PBEsol run on CPb3 (space group #6), -3.6% [100] uniaxial strain finished: cell length a = 7.671 Å, lattice parameter b = 3.558 Å, cell length c = 12.37 Å, calculated density = 9.367 g/cm³, mean nearest-neighbour (NN) spacing = 2.483 Å, minimum first-shell coordination distance d_min of C = 1.286 Å